{"formula": "bare Cu(111)", "case": "reaction HfCl4 → HfCl3* + Cl* at a full inhibitor layer of 1,2-ethanedithiol (bound by ethanedithiol → C2H5S2* + ½ H2; 6.1 per nm²), less one molecule per cell,, 1.48 nm² cell", "xc": "r²SCAN+rVV10", "remark": "a surface atom is drawn up, over an unknown barrier; an unconfirmed saddle; the reference layer relaxed to a lower form", "QTAIM charge of the reacting Cu atom at the transition state [e]": 0.56, "QTAIM charge of the reacting Hf atom at the transition state [e]": 2.38, "QTAIM charge of the reacting Cl atom at the transition state [e]": -0.68}